HSE06-D3//r2SCAN+rVV10 gives atomic O adsorbed on α-cristobalite SiO2(101) with 4.9 Si-CH3 per nm² (coverage 0.61 per nm², reacted: CH3O (with CH3 from the surface, on Si)) (remark: not checked against measurements; other products may be lower) a reactive adsorption energy from the gas (negative if exothermic) of -5.24 eV.

RPBE-D3//r2SCAN+rVV10 predicts that O3 on aminated monoclinic-phase HfO2(001), 3.8 μ₂-NH2 and 3.8 μ₂-OH per nm² (coverage 0.95 per nm², reacted: split into O2H (with H from the surface, on Hf) and NOH2 (with NH2 from the surface, unbound), 1 O-O bond opened) (remark: not checked against measurements; the surface is metastable, as it has a lower form; other products may be lower) has a reactive adsorption energy from the gas (negative if exothermic) of -1.24 eV.

vdW-DF2 gives WCl6 on the bare iridium (111) surface (coverage 0.98 per nm², reacted: split into WCl5 (on Ir) and Cl (on Ir), 1 W-Cl bond opened) (remark: the same calculation in r2SCAN+rVV10 missed its lab check; other products may be lower) a reactive adsorption energy from the gas (negative if exothermic) of -1.92 eV.

rev-vdW-DF2//r2SCAN+rVV10 gives Hf(NEtMe)4 adsorbed on amorphous Al2O3 with 7.2 OH per nm² (coverage 0.45 per nm², reacted: HfC12H33N4 (with H from the surface, on O)) (remark: not checked against measurements; one small patch, and a learned potential made the glass; the surface is metastable, as it has a lower form; other products may be lower) a reactive adsorption energy from the gas (negative if exothermic) of -2.25 eV.

HSE06-D3//r2SCAN+rVV10 predicts that HBr adsorbed on bare anatase TiO2(101) (coverage 0.86 per nm², reacted: split into Br (on Ti) and H (on O), 1 Br-H bond opened) (remark: not checked against measurements; other products may be lower) has a reactive adsorption energy from the gas (negative if exothermic) of -1.19 eV.

ωB97M-V//r2SCAN+rVV10 predicts that Cl2 adsorbed on F-terminated Si(100)-(2×1) with one F per dimer atom (coverage 0.85 per nm², reacted: split into 2 × Cl (on Si), 1 Cl-Cl bond opened) (remark: not checked against measurements; other products may be lower) has a reactive adsorption energy from the gas (negative if exothermic) of -3.99 eV.

vdW-DF2 gives SiH4 adsorbed on bare Ni(100) (coverage 1.04 per nm², reacted: split into SiH (on Ni) and 3 × H (on Ni), 3 Si-H bonds opened) (remark: the same calculation in r2SCAN+rVV10 missed its lab check) a reactive adsorption energy from the gas (negative if exothermic) of -1.61 eV.

HSE06-D3//r2SCAN+rVV10 gives AlMe3 adsorbed on bare Ge(111), with adatoms and rest atoms (2×2) (coverage 0.60 per nm², reacted: split into AlC2H6 (on Ge) and CH3 (on Ge), 1 Al-C bond opened) (remark: the same calculation in r2SCAN+rVV10 missed its lab check; counts from the monomer, though the vapour can be largely dimers; other products may be lower) a reactive adsorption energy from the gas (negative if exothermic) of -1.96 eV.

r2SCAN+rVV10 gives Cr(CO)6 on p(2×2)-O/Ru(0001), 0.25 ML O in hcp hollows (coverage 0.99 per nm², reacted: split into CrC5O5 (on Ru) and CO (on Ru), 1 Cr-C bond opened) (remark: not checked against measurements; other products may be lower) a reactive adsorption energy from the gas (negative if exothermic) of -3.45 eV.

rev-vdW-DF2//r2SCAN+rVV10 predicts that hexafluoroacetylacetone (enol) adsorbed on hydroxylated monoclinic ZrO2(-111), with 4.5 bridging OH per nm² (coverage 0.75 per nm², reacted: split into C5HO2F6 (on Zr) and H (on O), 1 O-H bond opened) (remark: not checked against measurements; other products may be lower) has a reactive adsorption energy from the gas (negative if exothermic) of -1.67 eV.